Calculated properties

HSE06 run on zinc-blende ZnS (F-43m), interstitial ruthenium atom (remark: a lower state may be missing; this method missed its lab check on levels) finished: zero phonon line (electron capture at charge +2) = 2.08 eV, relaxation energy (electron capture at charge +2) = 0.60 eV, mean phonon energy (electron capture at charge +2) = 29 meV, lower bound on the Huang Rhys factor (electron capture at charge +2) = 20.4, classical barrier to nonradiative capture (electron capture at charge +2) = 0.92 eV, emission peak if radiative (electron capture at charge +2) = 1.48 eV